Computed values

the relaxation of a second structure type (r²SCAN+rVV10) predicts that wurtzite gallium arsenide has a change in DFT band gap on transformation to the rock-salt structure of -1.04 eV and a volume difference of the rock-salt polymorph relative to the original structure of -16.9 %.

the relaxation of a second structure type (r²SCAN) predicts that wurtzite indium phosphide has a change in DFT band gap on transformation to the rock-salt structure of -1.10 eV and a volume difference of the rock-salt polymorph relative to the original structure of -19.5 %.

the relaxation of a second structure type (r²SCAN+rVV10) predicts that wurtzite magnesium telluride (P6_3mc) has a change in DFT band gap on transformation to the rock-salt structure of -2.18 eV and a volume difference of the rock-salt polymorph relative to the original structure of -22.2 %.

the relaxation of a second structure type (r²SCAN+rVV10) gives actinium nitride (P6_3mc) a change in DFT band gap on transformation to the rock-salt structure of -0.24 eV and a volume difference of the rock-salt polymorph relative to the original structure of -14.9 %.